Simulation summary

Formula	Theory	Remark	Energy of the substitutional Ru above the most stable state of Ru there [eV]	Energy of the Ru interstitial or interstitialcy above the most stable state of Ru there [eV]
intergranular diffusion of Ru along the Σ5 (210)[001] symmetrical tilt boundary in fcc Rh	PBEsol	the same calculation in r2SCAN missed its lab check	0.00	1.27